When LiY3La2S8 (P1) is calculated with r2SCAN+SOC, the calculated electronic band gap is 2.29 eV.

When HgCu2GeS2Te2 (Fmm2) (+1.6% isotropic strain within the (010) plane) is calculated with r2SCAN+SOC, the calculated electronic band gap is 0.00 eV.

When Sn2GePb5 (Pm) is calculated with DFT (LDA), the calculated electronic band gap is 0.00 eV.

We ran DD-r2SCANH on TlRhTiMg (F-43m) and found that its calculated electronic band gap is 0.70 eV.